Simulation summary

crystal	system	method	remark	result
single Ta atom on unsupported 1H-phase WSe₂ monolayer with a W vacancy and three of the Se atoms bonded to it also missing, cut from the upper face	-	r²SCAN+rVV10	not checked against measurements; leaving the opening costs more	barrier to pass through the sheet from where it lands (from above) 0.06 eV; barrier to pass through the sheet from where it lands (from below) 0.56 eV
one Hf atom on free-standing monolayer 1H-MoSe2 with one Se vacancy in the upper face	-	r²SCAN+rVV10	not checked against measurements; from below, a trap on the path costs more to leave; the highest hop lies on one face, not in the crossing; assumes that the spin changes freely; leaving the opening costs more	barrier to pass through the sheet from where it lands (from above) 4.17 eV; barrier to pass through the sheet from where it lands (from below) 0.09 eV
one S atom on free-standing pristine hexagonal bilayer SiO2	-	RPBE-D3(0) on r²SCAN+rVV10 geometries	r2SCAN+rVV10 missed the one such barrier measured; the atom probably desorbs more easily than it passes; partly strain, at r2SCAN+rVV10's lattice constant	barrier to pass through the sheet from where it lands 0.99 eV; barrier to pass through the sheet from its deepest site 0.90 eV
one Cr atom on free-standing monolayer h-BN with a single B vacancy, at 2% biaxial tension	-	r²SCAN+rVV10	not checked against measurements	barrier to pass through the sheet from where it lands 1.27 eV
one Pb atom on suspended single-layer h-BN with a double vacancy	-	r²SCAN+rVV10	not checked against measurements; leaving the opening costs more	barrier to pass through the sheet from where it lands 2.42 eV
one Au atom on a perfect, vacancy-free 1T-SnS₂ ML sheet (freestanding)	-	RPBE on r²SCAN+rVV10 geometries	not checked against measurements	barrier to pass through the sheet from where it lands 2.23 eV
one W atom on free-standing pristine monolayer 1H-MoSe2	-	r²SCAN+rVV10	not checked against measurements; the top is a crossing of two electronic states; a trap on the path costs more to leave; assumes that the spin changes freely	barrier to pass through the sheet from where it lands 0.26 eV
one manganese atom on an unsupported 1H-phase MoTe₂ monolayer with one tellurium vacancy on the upper side	-	RPBE on r²SCAN+rVV10 geometries	not checked against measurements; the path didn't fully converge; assumes that the spin changes freely; leaving the opening costs more	barrier to pass through the sheet from where it lands (from above) 1.67 eV; barrier to pass through the sheet from where it lands (from below) 1.67 eV
one Bi atom on free-standing monolayer 1H-WS2 with two neighbouring S vacancies in the upper face	-	r²SCAN+rVV10	not checked against measurements	barrier to pass through the sheet from where it lands (from above) 7.89 eV; barrier to pass through the sheet from where it lands (from below) 5.41 eV
Li single atom on free-standing 1L h-BN with a four-atom vacancy cluster (one N plus three neighbours) terminated by 6 H, one per rim atom	-	RPBE on r²SCAN+rVV10 geometries	not checked against measurements	barrier to pass through the sheet from where it lands 0.53 eV
Sn single atom + V_S(top) in free-standing 1T-ZrS₂ monolayer	-	HSE06+rVV10 on r²SCAN+rVV10 geometries	not checked against measurements; assumes that the spin changes freely	barrier to pass through the sheet from where it lands (from above) 3.28 eV; barrier to pass through the sheet from where it lands (from below) 2.28 eV
one Ta atom on free-standing monolayer h-BN with a six-atom hole (one ring) whose 6 rim atoms each carry one H	-	rev-vdW-DF2 on r²SCAN+rVV10 geometries	not checked against measurements; a trap on the path costs more to leave; leaving the opening costs more	barrier to pass through the sheet from where it lands 0.10 eV
one In atom on free-standing monolayer 1H-MoS2 with Re in place of one Mo	-	HSE06+rVV10 on r²SCAN+rVV10 geometries	not checked against measurements	barrier to pass through the sheet from where it lands 5.53 eV
single Pd atom on freestanding 1T-HfSe₂ monolayer with two Se vacancies at nearest sites on opposite faces	-	r²SCAN+rVV10	not checked against measurements; the empty opening is metastable; leaving the opening costs more	barrier to pass through the sheet from where it lands 0.96 eV
one Co atom on free-standing graphene with a 21.8° tilt boundary of pentagons and heptagons	-	HSE06+rVV10 on r²SCAN+rVV10 geometries	not checked against measurements; assumes that the spin changes freely	barrier to pass through the sheet from where it lands 4.82 eV
Mo adatom on porous free-standing graphene lacking one six-atom ring, with 6 in-plane O atoms taking the place of the rim atoms	-	RPBE on r²SCAN+rVV10 geometries	not checked against measurements	barrier to pass through the sheet from where it lands 0.26 eV; barrier to pass through the sheet from its deepest site 1.96 eV
one Al atom on a free-standing 1H-WSe₂ monolayer with a top-bottom Se vacancy pair at the closest possible separation	-	rev-vdW-DF2 on r²SCAN+rVV10 geometries	not checked against measurements; assumes that the spin changes freely	barrier to pass through the sheet from where it lands 1.84 eV
single Ti atom on freestanding 1T-PtSe₂ monolayer with two Se vacancies at nearest sites on opposite faces	-	HSE06+rVV10 on r²SCAN+rVV10 geometries	not checked against measurements; may not be converged; a trap on the path costs more to leave	barrier to pass through the sheet from where it lands 0.45 eV
single Ta atom on freestanding GaSe monolayer with one Se vacancy in the top Se layer	-	rev-vdW-DF2 on r²SCAN+rVV10 geometries	not checked against measurements; the atom pulls one of the sheet's from its place; a trap on the path costs more to leave; from below, a trap on the path costs more to leave; leaving the opening costs more	barrier to pass through the sheet from where it lands (from above) 0.25 eV; barrier to pass through the sheet from where it lands (from below) 0.53 eV
one Sb atom on free-standing monolayer 1H-WS2 with one S vacancy in the upper face	-	RPBE on r²SCAN+rVV10 geometries	not checked against measurements	barrier to pass through the sheet from where it lands (from above) 7.88 eV; barrier to pass through the sheet from where it lands (from below) 5.72 eV
one K atom on a perfect, vacancy-free 1T-HfSe₂ ML sheet (freestanding)	-	rev-vdW-DF2 on r²SCAN+rVV10 geometries	not checked against measurements; may not be converged	barrier to pass through the sheet from where it lands 5.62 eV
single K atom on free-standing graphene with a divacancy, 4 rim atoms replaced by N and O in turn	-	rev-vdW-DF2 on r²SCAN+rVV10 geometries	not checked against measurements; the top is a crossing of two electronic states	barrier to pass through the sheet from where it lands 3.89 eV
one Cd atom on a free-standing 1H-WSe₂ monolayer with a top-bottom Se vacancy pair at the closest possible separation	-	HSE06+rVV10 on r²SCAN+rVV10 geometries	not checked against measurements	barrier to pass through the sheet from where it lands 2.43 eV
isolated O atom on suspended monolayer h-BN with one N monovacancy	the relaxed defect's two sides differ, and one is called the upper	rev-vdW-DF2 on r²SCAN+rVV10 geometries	r2SCAN+rVV10 missed the one such barrier measured; only between two bound sites, not for getting free; leaving the opening costs more; partly strain, at r2SCAN+rVV10's lattice constant	barrier to pass through the sheet from where it lands (from above) 0.13 eV; barrier to pass through the sheet from where it lands (from below) 0.13 eV